Simulation summary

When tetragonal (NO₂)Zr₂(PO₄)F₆ in I4₁md is calculated with r2SCAN, the calculated band gap is 2.65 eV.